With DFT (LDA), we obtain for the Al₃GaAs₃Sb (010) surface (Cm, #8) (10.2 Å film) an average nearest-neighbor distance of 2.450 angstrom, a slab thickness between the outermost nuclei of 9.009 angstrom and a smallest interatomic separation of 2.393 angstrom.
With DFT (LDA), we obtain for K₂CsCl₃ (C2/m, #12) an average electron effective mass of 0.40 m₀.
Calculations on the NiCoRu (010) surface (P2₁/m, #11) (3.8 Å film) with vdW-DF yield an E_vac − E_F of 4.06 eV.
With DFT (LDA), we obtain for WTaO₃ (Cm, #8) an electronic density of states near the Fermi level (within about 0.4 eV) of 0.314 states/eV per atom.
With DFT (r2SCAN), we obtain for Bi substituting for Si (site 2 of 2) in Pd2Si (P31m) (1 in 9) an electronic density of states near the Fermi level (within about 0.4 eV) of 0.182 states/eV per atom.
Calculations on the Al₂Ga₃P₅ (11-20) surface (R3m, #160) (5.8 Å film) with DFT (PBE) yield an average nearest-neighbor distance of 2.358 angstrom, a slab thickness between the outermost nuclei of 4.311 angstrom and a smallest interatomic separation of 2.339 angstrom.
With DFT (PBE), we obtain for Sc3In2N5 (C2/m) (remark: doubtful: it includes the strain energy of another functional's geometry) a heat of formation of -0.97 eV atom⁻¹.
Calculations on a neutral Al vacancy in Li2GaAlTe4 (I-4) (32-atom cell) with DFT (PBE) yield a mean outward relaxation of the nearest neighbours around the defect of -0.310 angstrom and a maximum change in position of a host atom of 2.740 angstrom.
With revPBE, we obtain for the MoZrN₂ (11-20) surface (P-6m2, #187) (7.3 Å film) an electronic density of states near the Fermi level (within about 0.2 eV) of 0.434 states/eV per atom.
With DFT (PBEsol), we obtain for the SrH₂ (111) surface (Fm-3m, #225) (6.8 Å film) a conduction band minimum below the vacuum level of 2.35 eV.
Calculations on P substituting for Se (site 3 of 5) in TeSe5 (P1) (1 in 25) with DFT (PBEsol) yield a lattice parameter a of 4.125 angstrom, a b lattice parameter of 6.543 angstrom, a unit-cell parameter c of 6.617 angstrom and an atomic volume change ΔΩ/Ω_0 of -1.812 %.
Calculations on a neutral Ca vacancy in calcite CaCO3 (R-3c) (40-atom cell) with DFT (LDA) yield a total spin moment per cell of 1.993 μB and a largest atomic spin magnetic moment of 0.096 μB.